| formula | case | theory | remark | segregation energy from the same sort of site in bulk CuAl2 (negative if bound) (most stable site) [eV] |
|---|---|---|---|---|
| Al_Cu substitution at the (112)[1$\bar{1}$0] STGB in θ-CuAl$_{2}$ | areal solute density 1.21 atoms/nm² | RPBE | not checked against measurements; may include another fault beside the boundary; a lower structure may exist | -0.12 |